HSE run on HfCuRbTe3 (space group P21/m) finished: calculated energy band gap = 0.67 eV
r²SCAN run on Zr2LuN3 (space group Immm) finished: magnetization M = 0.00 Bohr magnetons per atom
at 0 K, r2SCAN+rVV10 run on silver tetrachloroaluminate (AgAlCl4) (space group I-4) finished: largest component of the clamped Pockels tensor = 4.12 pm/V, largest n³r at constant strain = 19.2 pm/V, clamped (n³r/ε)_max with ε along the field = 4.144 pm/V
r²SCAN run on CuPtBa6 (space group R-3) finished: formation energy from the elements = -0.27 eV per atom
r²SCAN run on AgMg8 (space group Cmcm) finished: magnetization M = 0.00 Bohr magnetons per atom
r²SCAN run on Hf8C3N4 (space group C2/m) finished: shear modulus = 174 GPa, Young's modulus (Y) = 422 GPa
r2SCAN+rVV10 run on polonium(IV) oxide (PoO2) (space group Fm-3m) finished: magnetization M = 0.00 Bohr magnetons per atom
an independent-particle absorption spectrum (r2SCAN, shifted to HSE06's gap) run on La2Bi4O9 (space group C2) finished: calculated blueshift of the optical absorption onset from the electronic band gap = 0.16 eV
r²SCAN run on Nb5Sr4O15 (space group C2/m) finished: shear modulus = 103 GPa, Young's modulus (Y) = 262 GPa
anisotropic Eliashberg theory in r2SCAN run on ZnSrBa (space group P4/nmm) finished: anisotropic Eliashberg T_c (r2SCAN, with any spin-orbit correction) = 0.2 K
r2SCAN, harmonic run on TaSr3As3O (space group Pnma) finished: r2SCAN wavenumber of the lowest Γ-point optical phonon (negative when imaginary) = 25 1/cm, max. phonon frequency at q = 0 (r2SCAN, without NAC) = 674 1/cm, minimum r2SCAN phonon frequency at cell-doubling zone-boundary points (negative if imaginary) = 19 1/cm, largest imaginary phonon frequency (r2SCAN, given as negative, 0 if none) = 0 1/cm, maximum phonon energy ħω_max (r²SCAN) = 692 1/cm, phonon DOS centroid (r2SCAN) = 171 1/cm
r2SCAN+rVV10 run on In4HgTe3 (space group I-42m) finished: shear modulus = 7 GPa, Young's modulus (Y) = 20 GPa
r2SCAN+U run on Fe2Sr3O5 (space group Immm) (remark: without scattering by spins) finished: a-axis lattice thermal conductivity κ_lat at 300 K (r2SCAN+U, phonon BTE) = 4.51 W m⁻¹ K⁻¹, κ_lat,b (300 K, BTE, r²SCAN+U) = 6.87 W m⁻¹ K⁻¹, κ_ph ∥ c (300 K, BTE, r2SCAN with Hubbard U) = 5.17 W m⁻¹ K⁻¹, largest eigenvalue of κ_lat (r2SCAN+U, phonon BTE, T = 300 K) = 6.87 W m⁻¹ K⁻¹, κ_l,avg (300 K, isotopically pure, BTE, r²SCAN+U) = 5.53 W m⁻¹ K⁻¹
phonons alone in PBEsol, with the spins held in order, at 300 K run on YFe10Si2 (space group Immm) finished: mean free path of conduction electrons at 300 K limited by lattice vibrations alone = 3.5 nm, phonon contribution to the electrical resistivity at 300 K = 58.29 μΩ·cm
Meep, on r2SCAN with the gap of HSE06 run on Sn2Mg2AsP3 (space group C2) finished: efficiency η of a metalens zone (λ = 365 nm) = 12.2 %
r2SCAN+D4 run on 1T-zirconium disulphide (space group P-3m1) finished: lattice thermal conductivity along the most conductive direction at 300 K (dispersion-corrected r2SCAN) = 16.8 W m⁻¹ K⁻¹